Calculated properties

Calculations on Mn3FeCo2Ni6 in Pmm2 (on the lattice of Mn3FePt2Ni6) with PBEsol yield an average nearest-neighbour interatomic distance of 2.510 angstrom and a mean distance between the cobalt site and the 12 closest atoms of 2.543 angstrom.
With r2SCAN, we obtain for SrAgAl3Ga3 in P4mm (-1.5% biaxial strain in the (100) plane, other dimensions held) an average nearest-neighbour interatomic distance of 2.660 angstrom, a minimum distance from Ag to its nearest neighbors of 2.583 angstrom and a distance from Ag to its farthest first-shell neighbor of 2.651 angstrom.
With r2SCAN, we obtain for WCo2Zn in P4/mmm (-2.4% biaxial strain in the (001) plane, other dimensions held) an average nearest-neighbour interatomic distance of 2.470 angstrom, a minimum distance from Zn to its nearest neighbors of 2.443 angstrom and a distance from Zn to its farthest first-shell neighbor of 2.637 angstrom.
Calculations on B19 NbPt (+1.5% shear strain between [001] and [100]) with r2SCAN yield an average nearest-neighbour interatomic distance of 2.789 angstrom, a minimum distance from Pt to its nearest neighbors of 2.789 angstrom and a distance from Pt to its farthest first-shell neighbor of 2.917 angstrom.
With r²SCAN+rVV10, we obtain for TiRuBr6 in P-31m (+1% biaxial strain in the (0001) plane, other dimensions held) an average nearest-neighbour interatomic distance of 2.518 angstrom, a minimum distance from Ru to its nearest neighbors of 2.518 angstrom and a distance from Ru to its farthest first-shell neighbor of 2.518 angstrom.
With HSE06, we obtain for CdTe in P42/mnm (+2.25% shear strain between [001] and [110]) an average nearest-neighbour interatomic distance of 2.816 angstrom, a minimum distance from Cd to its nearest neighbors of 2.813 angstrom and a distance from Cd to its farthest first-shell neighbor of 2.878 angstrom.
With PBEsol, we obtain for HgMnTe2 in P3m1 (on the lattice of HgZnTe2) an average nearest-neighbour interatomic distance of 2.688 angstrom and a mean distance between the manganese site and the 4 closest atoms of 2.669 angstrom.
With HSE06, we obtain for InGaAl3Sb5 in R3m (+3% biaxial strain in the (0001) plane, other dimensions held) an average nearest-neighbour interatomic distance of 2.712 angstrom, a minimum distance from In to its nearest neighbors of 2.815 angstrom and a distance from In to its farthest first-shell neighbor of 2.856 angstrom.